Calculated properties

r2SCAN+rVV10 gives an O atom (bonded to Ru; one of 2 alike) of intact adsorbed RuO4 on Si(110), with one H on each top Si atom (coverage 0.80 per nm²) (remark: at best metastable, as a reacted form is lower; a bond of the surface opens) a d(O–Ru) of 1.67 angstrom and a height relative to the topmost heavy atom of the surface before adsorption of 3.6 angstrom.